| Crystal | System | Method | Interatomic distance d_C–O from the defect C, averaged over 3 adjacent O atoms [Å] | Bond length r(O–O) in the defect center [Å] |
|---|---|---|---|---|
| low quartz (silicon(IV) oxide) | interstitial O adjacent to Si-site C (O_i–C_Si), defect charge +1, C1 point symmetry | HSE06 at r2SCAN's lattice | 1.277 | 1.318 |